Simulation summary

Formula; Symmetry; Case; Theory; Remark; Surface energy γ [J m-2]; measured
CGe4Si5; R3m; (11-20) facet, 3.8 Å film; PBEsol; -; 0.7; -
hexagonal cadmium selenide; -; (10-10) facet, 14.9 Å film; bond-order (force field); -; 0.6; -
PtSTe; P3m1; (11-20) facet, 7.7 Å film; PBE; -; 0.8; -
B2 TiCo; Pm-3m; (110) surface, 8.4 Å film; MEAM (force field); -; 2.7; -
CMoSTi; P-6m2; (11-20) facet, 4.8 Å film; PBE; -; 1.7; -
zinc metastannate; C2/m; (0 0 1) facet, 5.8 Å film; MACE-MPA-0 (machine-learned potential); -; 0.7; -
Be2BrN2Y; P-6m2; (11-20) facet, 6.3 Å film; PBE; doubtful: the cells may differ in a second way, such as a distortion that only some of them made, so their differences needn't come from the stated change; -0.7; -
TiGeO4; Cmmm; (010) surface, 16.3 Å film; vdW-DF2; doubtful: it includes the strain energy of another functional's geometry; 1.0; -
B2 MgAg; Pm-3m; (110) surface, 9.3 Å film; PBEsol+D3; doubtful: it includes the strain energy of another functional's geometry; 1.4; -
2H-zinc selenide; -; (11-20) facet, 6.0 Å film; LDA; -; 0.6; ZnSe (F-43m): surface energy = 0.6 J/m² ((110) face, fracture energy, fracture experiments)
wurtzite aluminum phosphide; P63mc; (11-20) facet, 3.9 Å film; LDA; -; 0.9; -
NbW; Cmmm; (010) surface, 9.0 Å film; PBEsol; -; 2.9; -